Formula  Symmetry  System  Functional  Result  observed
cubic aluminum nitride  F-43m, no. 216  temperature: 300, grain: 20  Boltzmann equation in r²SCAN  lattice thermal conductivity (κxx + κyy + κzz)/3 at room temperature (r2SCAN, BTE) 312.82 W m-1 K-1; lowest principal lattice thermal conductivity at room temperature from the phonon Boltzmann equation with r2SCAN force constants 312.82 W m-1 K-1; κph anisotropy ratio (max/min, 300 K, r2SCAN-BTE) 1.00; mean relative phonon linewidth at room temperature (BTE, r2SCAN) 0.20 %; off-diagonal share of the lattice thermal conductivity at room temperature from r2SCAN Boltzmann transport 1.00 %; isotropically averaged lattice contribution to the thermal conductivity for a crystallite size of 20 nm at room temperature (DFT, r2SCAN) 41.3 W m-1 K-1  AlN (wurtzite, P63mc): thermal conductivity 260 W/(m K)
Mn4Fe3  P6/mmm, no. 191  -  r2SCAN  shear modulus μ 78 GPa; Young's modulus 185 GPa  -
NiAlSi  Cmce, no. 64  -  r2SCAN  theoretical density 4.68 g/cm^3; E_coh 4.74 eV/atom; density of states at the Fermi energy 0.282 per eV per atom  -
PtCu3Be4  I4/mmm  (101) surface  r2SCAN  work function Φ 4.7 eV  -